DFT results

the reaction Mo(PhEt)* → Mo* + PhEt* on Mo(321), PhEt: ethylbenzene
functional: rev-vdW-DF2
remark: the barrier may be too low, as DFT didn't follow the whole path
Mo-C distance in the transition state (breaking bond): 3.17 Å
magnitude of the transition state's imaginary frequency (rigid slab): 56 cm-1
net Bader charge on the adsorbate in the transition state: -1.11 e
zero-point correction to the forward barrier: 0.01 eV